r2SCAN+rVV10 gives RbInTe2(110) in I4/mcm an ionization potential of 3.40 eV. r2SCAN+rVV10 gives Ca3MgSe4(110) in P4/mmm an ionization potential of 5.06 eV. r²SCAN predicts that mullite-type Bi2Ga4O9(010) has an ionization potential of 5.95 eV. r2SCAN+rVV10 predicts that α-Bi4(P2Se6)3(10-4) has an ionization potential of 5.59 eV. r2SCAN+rVV10 gives the (110) surface of half-Heusler LiZnAs in F-43m an ionization potential of 4.13 eV. r²SCAN gives AsHS2(100) in Pna2_1 an ionization potential of 6.24 eV. r²SCAN gives the (20-1) surface of Ga2Se5 in C2/m an ionization potential of 5.59 eV. r2SCAN+rVV10 predicts that Al2(CN2)3(01-12) in R-3c has an ionization potential of 6.83 eV. r²SCAN gives Ga2SbP(112) in P-4m2 an ionization potential of 4.95 eV. r2SCAN+rVV10 gives the (0001) surface of 1T-PtSe2 in P-3m1 an ionization potential of 5.15 eV. r2SCAN+rVV10 gives SrZrN2(001) in P4/nmm an ionization potential of 2.75 eV. r²SCAN predicts that MgInGaO4(110) in P4_122 has an ionization potential of 6.09 eV.